First-principles data

According to r²SCAN+rVV10, monoclinic Sr₃Ga₂As₄ [No. 15] has a ΔH_f of -1.06 eV atom⁻¹.

At the r²SCAN level, the (001) surface of La2Co2Ge2C [C2/m] shows an E_vac − E_F of 2.48 eV.

At the r²SCAN+rVV10 level, Ge2TeS [R3m] shows a modulus of rigidity (G) of 24 GPa and a tensile modulus of 60 GPa.

At the r²SCAN level, the orthorhombic BaCu₃O₄ (1 1 1) surface [No. 65] shows a surface energy σ of 0.70 J/m².

At the r²SCAN+rVV10 level, the hexagonal ErInO₃ (112̄0) surface [No. 185] (remark: 4f levels left out) shows an EA (semi-local DFT) of 3.59 eV and an IE (semilocal DFT) of 6.11 eV.

At the r²SCAN level, orthorhombic Fe₂Co₅Al [No. 55] shows an average volume per atom of 11.4 Å³/atom.

At the r²SCAN level, NdFe12B6 [R-3m] (remark: 4f moments left out) shows a maximum atomic magnetic moment μ_max of 2.59 μB, a spontaneous magnetization of 1.49 T, an absolute DOS spin polarization at E_F of 30 % and a ferromagnetic stabilization energy relative to the lowest competing magnetic order of 100 meV per magnetic atom. In experiments on NdFe12B6 (R-3m), the saturation magnetisation is 1.01 T (SrNi12B6 type, metastable, 4.2 K).

According to r²SCAN, NaPt3Ga2 [P6/mmm] has a mass density of 11.73 g/cm3, a decomposition energy (negative if stable) of 6 meV per atom, a cohesion energy of 4.61 eV atom⁻¹ and a D(E_F) of 0.34 per eV per atom.

At the r²SCAN level, the tetragonal Ti₄NbN₄ (0 0 1) surface [No. 87] shows a r²SCAN adsorption energy of H of -0.56 eV, a r²SCAN adsorption energy of N of -3.09 eV and a r²SCAN adsorption energy difference ΔE_H* − ΔE_N* of 2.527 eV.

According to r²SCAN+rVV10, Cu2ZnSiSe4 [Pmn21] has a modulus of rigidity (G) of 31 GPa and a tensile modulus of 82 GPa.

At the r²SCAN level, monoclinic CaBiO₂Cl [No. 11] shows a bulk modulus of 50 GPa.

At the DD-r²SCANH level, monoclinic Nd₂O₂(O₂) [No. 12] (remark: 4f levels left out) shows a difference between the lowest direct and fundamental band gaps (E_dir − E_g) in DD-r2SCANH of 0.21 eV.